First-principles data

Q: What does ωB97M-V/SMD//B3LYP-D4 give for the aqueous cleavage of the Si-H bond of Si-H at a corner of a ten-atom cage cut from silicon and capped with H, as on a (111) face (a cluster model of silicon) by F⁻ (plus 3 explicit H2O, etchant conc. 1 M, proceeding associatively) (remark: this method missed its lab check)?
A: The electronic energy of the entrance-channel complex relative to the separated-reactant asymptote is -25.9 kJ mol⁻¹, the electronic energy change from the separated reactants to the first transition state (forming the Si-F bond) is -12.5 kJ mol⁻¹, the Eel(INT1, adduct) − Eel(separated reactants) is -17.1 kJ mol⁻¹, the electronic energy ΔE of the second TS (rupture of the Si–H bond) measured from the separated reactants is 86.9 kJ mol⁻¹, the electronic energy ΔE of intermediate 2 (after bond scission, with a new group bound to the centre) referenced to the free reactants is 72.4 kJ mol⁻¹ and the E_rel of TS3 (2 H transfers, electronic energy, zero at isolated reactants) is 86.0 kJ mol⁻¹.

Q: What does RPBE + a Boltzmann size-effect model give for CuAuSn intermetallic (I4/mmm, tetragonal) (single-crystalline, specularity parameter p = 0, average over crystal orientations) (remark: not checked against measurements; its bulk resistivity comes from a calculation that missed its lab check)?
A: The resistivity at 295 K for a film thickness of 5 nm is 25.0 uOhm cm, the resistivity at 295 K for a film thickness of 10 nm is 19.5 uOhm cm, the resistivity at 295 K for a film thickness of 20 nm is 16.6 uOhm cm and the resistivity at 295 K for a film thickness of 50 nm is 14.9 uOhm cm.